DFT results

We ran PBEsol on monoclinic HfZrO$_{4}$ (HZO) (P2$_{1}$/m) and found that its smallest first-neighbour distance of hafnium is 2.057 Å and its distance from Hf to its farthest first-shell neighbor is 2.063 Å. We ran PBEsol on HfTi3O8 (Pm) and found that its smallest first-neighbour distance of hafnium is 1.918 Å and its distance from Hf to its farthest first-shell neighbor is 2.107 Å.